Calculated properties

According to r²SCAN, SrAg6In2 in P4/mmm has an ε2^inter(3 eV) of 3.9 and an ε2^inter(5 eV) of 3.8.
At the r2SCAN+U level, Pb₃Fe₂P₄O₁₆ in No. 14 shows a net magnetization of 0.00 μ_B/atom.